With r2SCAN+rVV10//rev-vdW-DF2, we obtain for the surface reaction NH3(ads) + O(ads) → NH2(ads) + OH(ads) on Mo(110) bearing 10.7 preadsorbed O per nm² (slab cell with a surface area of 1.12 nm²) (remark: the same calculation in rev-vdW-DF2 missed its lab check on clean surfaces' barriers; the layer has a lower arrangement that the search missed; the layer rearranges into a higher form than its reference, and a lower one may exist) an activation energy relative to the separately adsorbed reactants of 1.25 eV, a reverse Ea relative to isolated adsorbed products of 1.12 eV and a transition-state destabilization relative to the clean surface, both energies referenced to the gas (positive = less stable) of 0.55 eV.

Calculations on the elementary step TiI4* + AlH2* → AlH2I* + TiI3* on the Al-terminated (110) surface of γ-TiAl with rev-vdW-DF2 (remark: this method missed its lab check; an adsorbed state has a lower form, perhaps behind a barrier; the path may rise further; only an estimate, as no saddle converged; the top lies below the separated reactants or products) yield an activation energy relative to the separately adsorbed reactants of -0.02 eV.